compound	space group	theory	result
AlGaZn	#216	r²SCAN	theoretical density 5.118 g/cm3; average nearest-neighbor distance ⟨dNN⟩ 2.575 Å; unit cell dimension a 5.947 Å; average distance from the Zn site to its 8 nearest neighbors 2.575 Å
As2MgSn2	#36	PBEsol	theoretical density 5.667 g/cm3; average nearest-neighbor distance ⟨dNN⟩ 2.771 Å; unit cell dimension a 4.399 Å; length of lattice vector b 16.20 Å; c-axis length 6.771 Å; mean first-shell distance at the As site 2.916 Å